Task: estimate the rMS-RPBEl result for RbZnAs (P6₃/mmc, No. 194).
Answer: volume 29.8 Å^3/atom

Q: What does HSE06 give for ZrSnO4 (P-421m) (2 + 2 superlattice)?
A: The volume is 12.4 Å^3/atom.

Q: What does PET-OMat-S+D3(BJ) (machine-learned potential) give for HoCsS₂ (R-3m, No. 166) (remark: not the ground state)?
A: The volume is 28.0 Å^3/atom.

Task: estimate the SevenNet-l3i5 (machine-learned potential) result for TaNbZn₄Tl₂ (P4/mmm, No. 123) (1 + 1 superlattice).
Answer: volume 17.6 Å^3/atom